Relaxed structures from a DFT study of these cases:
- a 2-atom Rh cluster on bare monoclinic WO3(001)
- a single Rh adatom on bare monoclinic WO3(001)
- a 3-atom Rh cluster on bare monoclinic WO3(001)
- a 4-atom Rh cluster on bare monoclinic WO3(001)
- a 5-atom Rh cluster on bare monoclinic WO3(001)
- a 6-atom Rh cluster on bare monoclinic WO3(001)

They can include metastable forms and reference structures, such as a clean host or a free molecule. Learned potentials proposed many of the starting structures, and made any amorphous part.

A slab (O96Rh6W32, net moment 2.1 μB), relaxed in r2SCAN+rVV10 with the first 64 atoms held:
134
Lattice="10.4162 0 0 -0.0416 10.4161 0 0 0 34.3" pbc="T T F"
O 4.424 1.112 2
O 9.318 1.441 2.007
O 9.612 6.32 2
O 4.089 6.649 2.007
W 4.149 1.048 3.661
W 9.276 1.123 3.662
O 8.126 4.812 3.746
O 2.88 4.854 3.699
W 4.048 6.331 3.662
W 9.336 6.256 3.661
O 2.897 10.02 3.746
O 8.067 10.062 3.699
O 2.665 2.281 3.782
O 5.56 5.126 3.781
O 7.852 7.489 3.782
O 0.332 10.335 3.781
O 7.857 2.3 4.171
O 0.109 2.528 4.24
O 5.28 2.56 4.194
O 0.368 5.108 4.168
O 2.628 7.508 4.171
O 5.297 7.736 4.24
O 0.051 7.768 4.194
O 5.555 10.316 4.168
W 1.564 3.659 4.407
W 6.673 3.763 4.408
W 6.751 8.867 4.407
W 1.444 8.971 4.408
O 9.296 0.739 5.964
O 3.805 1.02 5.976
O 4.067 5.947 5.964
O 8.992 6.228 5.976
O 1.916 3.687 6.095
O 6.723 4.072 6.104
O 7.103 8.895 6.095
O 1.494 9.28 6.104
W 4.214 0.994 7.665
W 9.344 1.102 7.664
O 0.459 2.131 7.727
O 5.624 2.179 7.666
O 8.207 2.538 7.728
O 0.05 4.708 7.725
W 9.402 6.202 7.665
W 4.115 6.31 7.664
O 5.646 7.339 7.727
O 0.395 7.387 7.666
O 2.978 7.746 7.728
O 5.237 9.916 7.725
O 3.039 2.491 8.233
O 5.211 4.751 8.222
O 2.626 5.152 8.223
O 8.226 7.699 8.233
O -0.018 9.959 8.222
O 7.813 10.36 8.223
W 1.601 3.622 8.293
W 6.707 3.694 8.293
O 7.883 5.107 8.284
W 6.788 8.83 8.293
W 1.478 8.902 8.293
O 2.654 10.315 8.284
O 4.554 1.029 9.857
O 9.432 1.367 9.868
O 9.741 6.237 9.857
O 4.203 6.575 9.868
O 6.746 3.228 9.98
O 1.182 3.607 9.983
O 1.511 8.426 9.973
O 6.404 8.801 9.999
W 9.493 0.89 11.536
W 4.109 0.982 11.547
O 2.727 2.17 11.515
O 3.058 4.727 11.532
O 5.775 5.069 11.537
W 4.261 6.096 11.547
W 9.331 6.178 11.545
O 0.529 10.272 11.522
O 8.337 4.645 11.562
O 7.922 7.332 11.628
O 3.081 9.865 11.553
O 8.242 9.926 11.56
O 7.983 2.084 12.129
O 5.313 2.488 12.137
W 6.835 3.489 12.125
O 0.488 5.122 12.131
O 0.071 7.675 12.12
W 1.59 8.691 12.143
O 0.152 2.422 12.171
W 1.537 3.62 12.17
O 2.769 7.305 12.154
O 5.351 7.629 12.195
W 6.724 8.831 12.194
O 5.657 10.316 12.165
O 3.593 0.973 13.623
O 9.567 0.49 13.651
O 4.337 5.615 13.656
O 6.958 3.971 13.84
O 8.998 6.051 13.767
O 1.541 9.16 13.832
O 1.975 3.583 13.857
O 7.2 8.766 13.895
O 5.679 2.188 15.013
O 2.961 7.522 15.009
W 4.326 0.983 15.224
O 5.444 9.955 15.219
W 9.585 0.859 15.335
W 4.084 6.108 15.32
O 8.386 2.332 15.478
W 9.339 6.104 15.456
O 5.672 7.275 15.548
O 0.58 2.042 15.634
O 0.387 7.269 15.557
O 0.177 4.707 15.764
W 6.874 3.475 15.867
O 5.423 4.679 16.03
W 1.642 8.609 15.989
O 0.232 9.914 16.043
O 2.895 10.139 15.962
O 8.108 10.274 16.023
O 3.23 2.355 16.132
O 2.79 5.052 16.069
O 8.225 7.51 16.084
W 6.807 8.841 16.065
W 1.62 3.511 16.199
O 8.053 4.901 16.244
O 6.564 2.593 17.431
Rh 5.626 6.518 17.352
Rh 6.782 0.567 17.712
Rh 4.503 1.477 17.774
Rh 3.244 7.421 17.801
O 1.421 8.324 17.831
O 1.423 3.458 17.883
Rh 2.921 9.975 17.915
Rh 5.166 8.924 18.03
O 7.124 9.069 18.003

A slab (O96Rh6W32, net moment 8.1 μB), relaxed in r2SCAN+rVV10 with the first 64 atoms held:
134
Lattice="10.4162 0 0 -0.0416 10.4161 0 0 0 34.3" pbc="T T F"
O 4.424 1.112 2
O 9.318 1.441 2.007
O 9.612 6.32 2
O 4.089 6.649 2.007
W 4.149 1.048 3.661
W 9.276 1.123 3.662
O 8.126 4.812 3.746
O 2.88 4.854 3.699
W 4.048 6.331 3.662
W 9.336 6.256 3.661
O 2.897 10.02 3.746
O 8.067 10.062 3.699
O 2.665 2.281 3.782
O 5.56 5.126 3.781
O 7.852 7.489 3.782
O 0.332 10.335 3.781
O 7.857 2.3 4.171
O 0.109 2.528 4.24
O 5.28 2.56 4.194
O 0.368 5.108 4.168
O 2.628 7.508 4.171
O 5.297 7.736 4.24
O 0.051 7.768 4.194
O 5.555 10.316 4.168
W 1.564 3.659 4.407
W 6.673 3.763 4.408
W 6.751 8.867 4.407
W 1.444 8.971 4.408
O 9.296 0.739 5.964
O 3.805 1.02 5.976
O 4.067 5.947 5.964
O 8.992 6.228 5.976
O 1.916 3.687 6.095
O 6.723 4.072 6.104
O 7.103 8.895 6.095
O 1.494 9.28 6.104
W 4.214 0.994 7.665
W 9.344 1.102 7.664
O 0.459 2.131 7.727
O 5.624 2.179 7.666
O 8.207 2.538 7.728
O 0.05 4.708 7.725
W 9.402 6.202 7.665
W 4.115 6.31 7.664
O 5.646 7.339 7.727
O 0.395 7.387 7.666
O 2.978 7.746 7.728
O 5.237 9.916 7.725
O 3.039 2.491 8.233
O 5.211 4.751 8.222
O 2.626 5.152 8.223
O 8.226 7.699 8.233
O -0.018 9.959 8.222
O 7.813 10.36 8.223
W 1.601 3.622 8.293
W 6.707 3.694 8.293
O 7.883 5.107 8.284
W 6.788 8.83 8.293
W 1.478 8.902 8.293
O 2.654 10.315 8.284
O 4.554 1.029 9.857
O 9.432 1.367 9.868
O 9.741 6.237 9.857
O 4.203 6.575 9.868
O 6.743 3.251 9.978
O 1.195 3.579 9.989
O 1.51 8.477 9.987
O 6.402 8.796 9.996
W 9.465 0.91 11.545
W 4.148 0.991 11.549
O 3.05 4.707 11.502
W 4.24 6.088 11.545
W 9.331 6.186 11.547
O 2.725 2.138 11.623
O 8.334 4.656 11.605
O 5.774 5.089 11.6
O 7.92 7.342 11.625
O 3.099 9.889 11.626
O 8.271 9.915 11.556
O 0.527 10.313 11.631
O 7.963 2.072 12.098
O 5.297 2.508 12.112
O 0.51 5.141 12.104
O 2.752 7.318 12.121
O 0.072 7.704 12.117
O 5.694 10.347 12.096
O 0.113 2.457 12.167
W 6.828 3.498 12.182
W 1.52 3.617 12.176
O 5.338 7.651 12.198
W 1.587 8.714 12.171
W 6.718 8.833 12.176
O 4.197 5.65 13.591
O 3.905 0.963 13.733
O 9.052 6.098 13.704
O 9.444 0.595 13.779
O 1.887 3.564 13.886
O 6.919 3.814 13.901
O 7.167 8.879 13.876
O 1.597 9.124 13.884
W 4.266 6.242 15.237
O 5.721 7.342 15.336
W 4.202 0.958 15.432
W 9.389 6.15 15.395
O 3.088 7.624 15.396
W 9.47 0.861 15.482
O 0.424 7.332 15.542
O 5.658 2.121 15.724
O 5.387 9.963 15.705
O 0.462 2.082 15.773
O 8.304 2.315 15.824
O 0.172 4.741 15.753
O 5.435 4.759 15.858
O 2.797 5.042 15.882
O 8.293 7.54 16.023
W 1.623 8.737 16.049
O 3.097 2.354 16.076
O 8.073 4.982 16.108
W 6.822 8.758 16.081
O 0.174 9.934 16.147
O 2.841 10.2 16.084
W 1.599 3.539 16.157
W 6.894 3.51 16.176
O 8.022 10.197 16.182
Rh 4.15 4.964 17.452
O 1.82 8.247 17.729
O 6.408 8.435 17.762
O 6.776 3.406 17.932
O 1.481 3.602 17.914
Rh 5.452 6.83 18.696
Rh 2.942 6.856 18.752
Rh 5.492 4.326 19.31
Rh 2.821 4.39 19.355
Rh 4.231 5.936 20.744

A slab (O96Rh6W32, net moment 2.1 μB), relaxed in r2SCAN+rVV10 with the first 64 atoms held:
134
Lattice="10.4162 0 0 -0.0416 10.4161 0 0 0 34.3" pbc="T T F"
O 4.424 1.112 2
O 9.318 1.441 2.007
O 9.612 6.32 2
O 4.089 6.649 2.007
W 4.149 1.048 3.661
W 9.276 1.123 3.662
O 8.126 4.812 3.746
O 2.88 4.854 3.699
W 4.048 6.331 3.662
W 9.336 6.256 3.661
O 2.897 10.02 3.746
O 8.067 10.062 3.699
O 2.665 2.281 3.782
O 5.56 5.126 3.781
O 7.852 7.489 3.782
O 0.332 10.335 3.781
O 7.857 2.3 4.171
O 0.109 2.528 4.24
O 5.28 2.56 4.194
O 0.368 5.108 4.168
O 2.628 7.508 4.171
O 5.297 7.736 4.24
O 0.051 7.768 4.194
O 5.555 10.316 4.168
W 1.564 3.659 4.407
W 6.673 3.763 4.408
W 6.751 8.867 4.407
W 1.444 8.971 4.408
O 9.296 0.739 5.964
O 3.805 1.02 5.976
O 4.067 5.947 5.964
O 8.992 6.228 5.976
O 1.916 3.687 6.095
O 6.723 4.072 6.104
O 7.103 8.895 6.095
O 1.494 9.28 6.104
W 4.214 0.994 7.665
W 9.344 1.102 7.664
O 0.459 2.131 7.727
O 5.624 2.179 7.666
O 8.207 2.538 7.728
O 0.05 4.708 7.725
W 9.402 6.202 7.665
W 4.115 6.31 7.664
O 5.646 7.339 7.727
O 0.395 7.387 7.666
O 2.978 7.746 7.728
O 5.237 9.916 7.725
O 3.039 2.491 8.233
O 5.211 4.751 8.222
O 2.626 5.152 8.223
O 8.226 7.699 8.233
O -0.018 9.959 8.222
O 7.813 10.36 8.223
W 1.601 3.622 8.293
W 6.707 3.694 8.293
O 7.883 5.107 8.284
W 6.788 8.83 8.293
W 1.478 8.902 8.293
O 2.654 10.315 8.284
O 4.554 1.029 9.857
O 9.432 1.367 9.868
O 9.741 6.237 9.857
O 4.203 6.575 9.868
O 6.746 3.26 9.989
O 1.207 3.6 10.002
O 1.518 8.464 9.989
O 6.39 8.805 10.004
W 9.465 0.961 11.548
W 4.236 6.166 11.549
W 9.371 6.221 11.546
W 4.181 1.018 11.56
O 2.725 2.15 11.601
O 3.035 4.734 11.588
O 8.3 4.687 11.633
O 5.703 5.05 11.625
O 7.903 7.34 11.578
O 3.068 9.896 11.639
O 8.223 9.941 11.57
O 0.478 10.262 11.622
O 7.976 2.097 12.143
O 5.322 2.464 12.135
O 0.447 5.091 12.134
O 2.74 7.298 12.121
O 0.078 7.682 12.109
W 6.762 8.825 12.129
O 5.64 10.282 12.148
O 0.146 2.425 12.168
W 1.57 3.627 12.154
W 6.844 3.557 12.172
O 5.334 7.626 12.178
W 1.611 8.756 12.154
O 9.481 0.5 13.698
O 3.729 0.959 13.718
O 4.227 5.707 13.724
O 8.95 6.186 13.72
O 1.926 3.602 13.898
O 6.875 3.944 13.899
O 7.204 8.735 13.865
O 1.621 9.065 13.898
O 5.697 10.239 15.309
W 9.432 0.875 15.369
W 4.315 0.974 15.361
O 5.389 2.453 15.447
W 4.204 6.139 15.384
W 9.338 6.183 15.391
O 7.986 2.078 15.528
O 5.396 7.535 15.504
O 0.086 2.396 15.637
O 0.409 5.053 15.551
O 2.767 7.264 15.607
O 0.091 7.625 15.609
W 6.83 8.762 15.925
O 2.702 2.061 15.956
W 1.505 3.556 15.997
W 1.547 8.752 16.046
O 3.205 9.84 16.01
O 0.451 10.274 16.021
W 6.891 3.523 16.073
O 8.313 4.74 16.074
O 3.086 4.755 16.136
O 7.991 7.304 16.14
O 8.286 9.975 16.078
O 5.585 5.003 16.23
O 6.294 9.044 17.592
Rh 4.262 4.055 17.691
O 6.962 3.122 17.79
O 1.251 3.677 17.765
O 1.411 8.393 17.804
Rh 3.589 1.619 17.894
Rh 3.101 9.544 17.958
Rh 5.33 0.05 18.518
Rh 5.545 2.493 19.153
Rh 2.49 3.32 19.18

A slab (O96Rh6W32, net moment 8.1 μB), relaxed in r2SCAN+rVV10 with the first 64 atoms held:
134
Lattice="10.4162 0 0 -0.0416 10.4161 0 0 0 34.3" pbc="T T F"
O 4.424 1.112 2
O 9.318 1.441 2.007
O 9.612 6.32 2
O 4.089 6.649 2.007
W 4.149 1.048 3.661
W 9.276 1.123 3.662
O 8.126 4.812 3.746
O 2.88 4.854 3.699
W 4.048 6.331 3.662
W 9.336 6.256 3.661
O 2.897 10.02 3.746
O 8.067 10.062 3.699
O 2.665 2.281 3.782
O 5.56 5.126 3.781
O 7.852 7.489 3.782
O 0.332 10.335 3.781
O 7.857 2.3 4.171
O 0.109 2.528 4.24
O 5.28 2.56 4.194
O 0.368 5.108 4.168
O 2.628 7.508 4.171
O 5.297 7.736 4.24
O 0.051 7.768 4.194
O 5.555 10.316 4.168
W 1.564 3.659 4.407
W 6.673 3.763 4.408
W 6.751 8.867 4.407
W 1.444 8.971 4.408
O 9.296 0.739 5.964
O 3.805 1.02 5.976
O 4.067 5.947 5.964
O 8.992 6.228 5.976
O 1.916 3.687 6.095
O 6.723 4.072 6.104
O 7.103 8.895 6.095
O 1.494 9.28 6.104
W 4.214 0.994 7.665
W 9.344 1.102 7.664
O 0.459 2.131 7.727
O 5.624 2.179 7.666
O 8.207 2.538 7.728
O 0.05 4.708 7.725
W 9.402 6.202 7.665
W 4.115 6.31 7.664
O 5.646 7.339 7.727
O 0.395 7.387 7.666
O 2.978 7.746 7.728
O 5.237 9.916 7.725
O 3.039 2.491 8.233
O 5.211 4.751 8.222
O 2.626 5.152 8.223
O 8.226 7.699 8.233
O -0.018 9.959 8.222
O 7.813 10.36 8.223
W 1.601 3.622 8.293
W 6.707 3.694 8.293
O 7.883 5.107 8.284
W 6.788 8.83 8.293
W 1.478 8.902 8.293
O 2.654 10.315 8.284
O 4.554 1.029 9.857
O 9.432 1.367 9.868
O 9.741 6.237 9.857
O 4.203 6.575 9.868
O 6.752 3.267 9.988
O 1.206 3.58 9.996
O 1.518 8.491 9.997
O 6.414 8.797 10.005
O 3.027 4.729 11.547
W 4.204 1.025 11.554
W 9.454 0.978 11.552
O 2.724 2.133 11.644
O 5.723 5.063 11.637
W 4.231 6.159 11.555
W 9.389 6.218 11.553
O 8.247 9.934 11.599
O 8.311 4.683 11.658
O 7.917 7.338 11.652
O 3.076 9.914 11.682
O 0.475 10.283 11.659
O 7.952 2.08 12.102
O 5.312 2.491 12.098
O 0.467 5.1 12.117
O 2.739 7.325 12.125
O 0.087 7.689 12.108
O 5.655 10.306 12.109
O 0.124 2.439 12.162
W 1.574 3.619 12.17
W 6.847 3.561 12.18
O 5.343 7.636 12.193
W 1.606 8.779 12.163
W 6.77 8.833 12.166
O 4.173 5.654 13.619
O 9.041 6.124 13.735
O 9.434 0.608 13.818
O 3.903 0.997 13.764
O 1.883 3.558 13.905
O 6.903 3.806 13.929
O 7.166 8.877 13.9
O 1.575 9.128 13.912
W 4.269 6.269 15.242
O 5.767 7.29 15.331
W 4.204 0.967 15.45
W 9.389 6.162 15.413
O 3.133 7.676 15.383
W 9.471 0.88 15.508
O 0.457 7.304 15.566
O 0.142 4.719 15.736
O 5.364 9.931 15.67
O 0.485 2.069 15.794
O 5.685 2.082 15.776
O 8.333 2.361 15.836
O 5.392 4.723 15.86
O 2.753 5.092 15.885
O 8.345 7.597 16.022
W 1.615 8.761 16.013
W 6.837 8.78 16.029
O 3.13 2.404 16.074
W 6.891 3.527 16.148
W 1.607 3.555 16.129
O 8.041 5.031 16.123
O 2.82 10.241 16.103
O 0.15 9.922 16.166
O 7.993 10.241 16.196
Rh 4.122 4.976 17.442
O 1.844 8.257 17.692
O 6.397 8.417 17.703
O 6.766 3.44 17.909
O 1.486 3.62 17.89
Rh 5.448 6.841 18.661
Rh 2.941 6.882 18.742
Rh 5.482 4.339 19.284
Rh 2.799 4.417 19.355
Rh 4.237 5.955 20.723

A slab (O96Rh6W32, net moment 1.9 μB), relaxed in PBEsol with the first 64 atoms held:
134
Lattice="10.4162 0 0 -0.0416 10.4161 0 0 0 34.3" pbc="T T F"
O 4.424 1.112 2
O 9.318 1.441 2.007
O 9.612 6.32 2
O 4.089 6.649 2.007
W 4.149 1.048 3.661
W 9.276 1.123 3.662
O 8.126 4.812 3.746
O 2.88 4.854 3.699
W 4.048 6.331 3.662
W 9.336 6.256 3.661
O 2.897 10.02 3.746
O 8.067 10.062 3.699
O 2.665 2.281 3.782
O 5.56 5.126 3.781
O 7.852 7.489 3.782
O 0.332 10.335 3.781
O 7.857 2.3 4.171
O 0.109 2.528 4.24
O 5.28 2.56 4.194
O 0.368 5.108 4.168
O 2.628 7.508 4.171
O 5.297 7.736 4.24
O 0.051 7.768 4.194
O 5.555 10.316 4.168
W 1.564 3.659 4.407
W 6.673 3.763 4.408
W 6.751 8.867 4.407
W 1.444 8.971 4.408
O 9.296 0.739 5.964
O 3.805 1.02 5.976
O 4.067 5.947 5.964
O 8.992 6.228 5.976
O 1.916 3.687 6.095
O 6.723 4.072 6.104
O 7.103 8.895 6.095
O 1.494 9.28 6.104
W 4.214 0.994 7.665
W 9.344 1.102 7.664
O 0.459 2.131 7.727
O 5.624 2.179 7.666
O 8.207 2.538 7.728
O 0.05 4.708 7.725
W 9.402 6.202 7.665
W 4.115 6.31 7.664
O 5.646 7.339 7.727
O 0.395 7.387 7.666
O 2.978 7.746 7.728
O 5.237 9.916 7.725
O 3.039 2.491 8.233
O 5.211 4.751 8.222
O 2.626 5.152 8.223
O 8.226 7.699 8.233
O -0.018 9.959 8.222
O 7.813 10.36 8.223
W 1.601 3.622 8.293
W 6.707 3.694 8.293
O 7.883 5.107 8.284
W 6.788 8.83 8.293
W 1.478 8.902 8.293
O 2.654 10.315 8.284
O 4.554 1.029 9.857
O 9.432 1.367 9.868
O 9.741 6.237 9.857
O 4.203 6.575 9.868
O 6.738 3.296 10.003
O 1.242 3.601 10.015
O 1.508 8.504 10.005
O 6.427 8.803 10.021
W 4.22 1.012 11.576
W 9.436 1.009 11.567
O 3.04 4.75 11.635
W 4.209 6.207 11.565
W 9.413 6.21 11.563
O 7.924 7.346 11.635
O 8.232 9.955 11.618
O 2.745 2.164 11.651
O 8.296 4.71 11.67
O 5.688 5.067 11.69
O 3.055 9.922 11.67
O 0.463 10.283 11.696
O 7.973 2.124 12.11
O 0.151 2.445 12.147
O 5.332 2.465 12.143
O 0.461 5.094 12.115
O 2.736 7.329 12.089
O 0.086 7.687 12.103
W 6.792 8.81 12.13
O 5.647 10.282 12.132
W 1.599 3.611 12.17
W 6.827 3.604 12.197
O 5.34 7.642 12.165
W 1.59 8.801 12.169
O 9.464 0.64 13.735
O 3.747 0.955 13.725
O 4.194 5.814 13.735
O 9.035 6.186 13.768
O 1.875 3.592 13.941
O 6.903 3.923 13.933
O 7.182 8.736 13.895
O 1.611 9.024 13.938
O 5.737 10.269 15.326
W 9.423 0.927 15.429
W 4.347 0.993 15.369
O 5.415 2.473 15.422
W 4.193 6.198 15.413
W 9.354 6.178 15.46
O 5.372 7.593 15.548
O 7.969 2.086 15.656
O 0.423 5.061 15.659
O 2.74 7.272 15.699
O 0.085 7.63 15.741
O 0.079 2.418 15.795
W 6.854 8.783 15.925
O 2.724 2.054 15.978
W 1.537 3.562 16.048
O 3.233 9.839 16.006
O 0.462 10.301 16.013
O 3.141 4.735 16.099
O 8.305 4.745 16.124
W 1.547 8.792 16.084
O 8.322 9.968 16.096
W 6.862 3.542 16.172
O 5.632 5.07 16.189
O 7.975 7.302 16.166
Rh 4.414 4.095 17.569
O 6.298 9.108 17.6
O 1.417 3.714 17.839
Rh 3.657 1.621 17.87
O 7.02 3.139 17.918
O 1.432 8.507 17.881
Rh 3.11 9.605 17.942
Rh 5.367 0.084 18.513
Rh 5.558 2.54 19.139
Rh 2.743 3.4 19.169

A slab (O96Rh6W32, net moment 2.1 μB), relaxed in rev-vdW-DF2 with the first 64 atoms held:
134
Lattice="10.4162 0 0 -0.0416 10.4161 0 0 0 34.3" pbc="T T F"
O 4.424 1.112 2
O 9.318 1.441 2.007
O 9.612 6.32 2
O 4.089 6.649 2.007
W 4.149 1.048 3.661
W 9.276 1.123 3.662
O 8.126 4.812 3.746
O 2.88 4.854 3.699
W 4.048 6.331 3.662
W 9.336 6.256 3.661
O 2.897 10.02 3.746
O 8.067 10.062 3.699
O 2.665 2.281 3.782
O 5.56 5.126 3.781
O 7.852 7.489 3.782
O 0.332 10.335 3.781
O 7.857 2.3 4.171
O 0.109 2.528 4.24
O 5.28 2.56 4.194
O 0.368 5.108 4.168
O 2.628 7.508 4.171
O 5.297 7.736 4.24
O 0.051 7.768 4.194
O 5.555 10.316 4.168
W 1.564 3.659 4.407
W 6.673 3.763 4.408
W 6.751 8.867 4.407
W 1.444 8.971 4.408
O 9.296 0.739 5.964
O 3.805 1.02 5.976
O 4.067 5.947 5.964
O 8.992 6.228 5.976
O 1.916 3.687 6.095
O 6.723 4.072 6.104
O 7.103 8.895 6.095
O 1.494 9.28 6.104
W 4.214 0.994 7.665
W 9.344 1.102 7.664
O 0.459 2.131 7.727
O 5.624 2.179 7.666
O 8.207 2.538 7.728
O 0.05 4.708 7.725
W 9.402 6.202 7.665
W 4.115 6.31 7.664
O 5.646 7.339 7.727
O 0.395 7.387 7.666
O 2.978 7.746 7.728
O 5.237 9.916 7.725
O 3.039 2.491 8.233
O 5.211 4.751 8.222
O 2.626 5.152 8.223
O 8.226 7.699 8.233
O -0.018 9.959 8.222
O 7.813 10.36 8.223
W 1.601 3.622 8.293
W 6.707 3.694 8.293
O 7.883 5.107 8.284
W 6.788 8.83 8.293
W 1.478 8.902 8.293
O 2.654 10.315 8.284
O 4.554 1.029 9.857
O 9.432 1.367 9.868
O 9.741 6.237 9.857
O 4.203 6.575 9.868
O 6.741 3.264 10.005
O 1.212 3.597 10.018
O 1.511 8.47 10.006
O 6.395 8.801 10.021
W 4.205 1.003 11.577
W 9.452 0.974 11.565
O 2.703 2.111 11.636
O 3.071 4.698 11.606
W 4.224 6.177 11.565
W 9.396 6.206 11.565
O 7.882 7.301 11.615
O 8.257 9.907 11.586
O 8.335 4.655 11.662
O 5.73 5.079 11.661
O 3.1 9.863 11.665
O 0.506 10.293 11.661
O 0.486 5.115 12.15
O 2.71 7.268 12.133
O 0.051 7.706 12.131
O 7.946 2.067 12.156
O 0.118 2.451 12.196
O 5.294 2.485 12.161
W 1.588 3.607 12.181
W 6.838 3.572 12.203
O 5.307 7.65 12.208
W 1.604 8.771 12.182
W 6.781 8.806 12.153
O 5.675 10.305 12.164
O 9.481 0.505 13.736
O 3.717 0.935 13.755
O 4.223 5.708 13.759
O 8.965 6.17 13.767
O 1.93 3.582 13.943
O 6.886 3.938 13.944
O 7.213 8.729 13.908
O 1.632 9.051 13.946
W 9.432 0.883 15.419
W 4.314 0.975 15.404
W 4.204 6.148 15.43
O 5.733 10.27 15.361
O 5.364 2.48 15.477
W 9.341 6.173 15.453
O 5.372 7.569 15.534
O 7.956 2.048 15.583
O 0.44 5.077 15.616
O 0.066 2.419 15.698
O 2.737 7.237 15.672
O 0.065 7.65 15.687
O 2.699 2.026 16.04
W 1.52 3.554 16.05
W 6.84 8.766 15.972
W 6.879 3.517 16.149
O 8.338 4.707 16.142
W 1.548 8.759 16.11
O 3.244 9.812 16.082
O 0.482 10.301 16.071
O 3.132 4.714 16.179
O 7.963 7.271 16.207
O 8.324 9.948 16.15
O 5.622 5.042 16.294
Rh 4.332 4.092 17.747
O 6.283 9.058 17.652
O 1.298 3.683 17.838
O 6.99 3.076 17.883
O 1.415 8.412 17.892
Rh 3.631 1.617 17.985
Rh 3.114 9.546 18.038
Rh 5.368 0.053 18.609
Rh 5.58 2.522 19.235
Rh 2.544 3.358 19.254

A slab (O96Rh6W32, net moment 5.3 μB), relaxed in PBEsol with the first 64 atoms held:
134
Lattice="10.4162 0 0 -0.0416 10.4161 0 0 0 34.3" pbc="T T F"
O 4.424 1.112 2
O 9.318 1.441 2.007
O 9.612 6.32 2
O 4.089 6.649 2.007
W 4.149 1.048 3.661
W 9.276 1.123 3.662
O 8.126 4.812 3.746
O 2.88 4.854 3.699
W 4.048 6.331 3.662
W 9.336 6.256 3.661
O 2.897 10.02 3.746
O 8.067 10.062 3.699
O 2.665 2.281 3.782
O 5.56 5.126 3.781
O 7.852 7.489 3.782
O 0.332 10.335 3.781
O 7.857 2.3 4.171
O 0.109 2.528 4.24
O 5.28 2.56 4.194
O 0.368 5.108 4.168
O 2.628 7.508 4.171
O 5.297 7.736 4.24
O 0.051 7.768 4.194
O 5.555 10.316 4.168
W 1.564 3.659 4.407
W 6.673 3.763 4.408
W 6.751 8.867 4.407
W 1.444 8.971 4.408
O 9.296 0.739 5.964
O 3.805 1.02 5.976
O 4.067 5.947 5.964
O 8.992 6.228 5.976
O 1.916 3.687 6.095
O 6.723 4.072 6.104
O 7.103 8.895 6.095
O 1.494 9.28 6.104
W 4.214 0.994 7.665
W 9.344 1.102 7.664
O 0.459 2.131 7.727
O 5.624 2.179 7.666
O 8.207 2.538 7.728
O 0.05 4.708 7.725
W 9.402 6.202 7.665
W 4.115 6.31 7.664
O 5.646 7.339 7.727
O 0.395 7.387 7.666
O 2.978 7.746 7.728
O 5.237 9.916 7.725
O 3.039 2.491 8.233
O 5.211 4.751 8.222
O 2.626 5.152 8.223
O 8.226 7.699 8.233
O -0.018 9.959 8.222
O 7.813 10.36 8.223
W 1.601 3.622 8.293
W 6.707 3.694 8.293
O 7.883 5.107 8.284
W 6.788 8.83 8.293
W 1.478 8.902 8.293
O 2.654 10.315 8.284
O 4.554 1.029 9.857
O 9.432 1.367 9.868
O 9.741 6.237 9.857
O 4.203 6.575 9.868
O 6.749 3.298 10.004
O 1.236 3.568 10.01
O 1.513 8.523 10.013
O 6.447 8.791 10.021
W 4.248 1.009 11.569
W 9.425 1.022 11.568
O 3.021 4.745 11.562
W 4.197 6.198 11.573
W 9.433 6.203 11.568
O 8.247 9.958 11.639
O 2.751 2.142 11.704
O 8.3 4.706 11.685
O 5.707 5.072 11.677
O 7.945 7.354 11.703
O 3.061 9.937 11.701
O 0.453 10.295 11.709
O 7.959 2.118 12.096
O 5.329 2.486 12.097
O 0.473 5.088 12.088
O 2.745 7.355 12.113
O 0.104 7.685 12.103
O 5.659 10.293 12.082
O 0.137 2.444 12.163
W 1.609 3.596 12.179
W 6.824 3.611 12.189
O 5.353 7.639 12.193
W 1.586 8.826 12.164
W 6.802 8.809 12.17
O 4.158 5.661 13.624
O 9.106 6.113 13.738
O 3.966 0.969 13.78
O 9.419 0.684 13.876
O 1.866 3.589 13.935
O 7.145 8.902 13.927
O 1.563 9.129 13.933
O 6.884 3.81 13.959
W 4.264 6.305 15.246
O 5.772 7.316 15.317
W 9.416 6.168 15.429
O 3.138 7.724 15.365
W 4.23 0.976 15.48
W 9.468 0.918 15.576
O 0.467 7.326 15.592
O 5.374 9.946 15.746
O 5.687 2.1 15.801
O 0.165 4.74 15.772
O 0.481 2.101 15.876
O 8.324 2.376 15.921
O 5.37 4.755 15.911
O 2.771 5.137 15.926
O 3.132 2.416 16.05
O 8.359 7.611 16.008
W 1.629 8.786 16.008
W 6.854 8.773 16.029
W 1.641 3.584 16.143
O 8.055 5.051 16.107
O 2.824 10.267 16.131
W 6.874 3.577 16.151
O 0.159 9.948 16.195
O 8.003 10.243 16.241
Rh 4.134 5.167 17.499
O 1.893 8.209 17.677
O 6.4 8.328 17.698
O 6.705 3.555 17.921
O 1.565 3.682 17.917
Rh 5.4 7.007 18.817
Rh 2.914 7.017 18.882
Rh 5.56 4.536 19.274
Rh 2.742 4.578 19.338
Rh 4.194 5.995 20.743
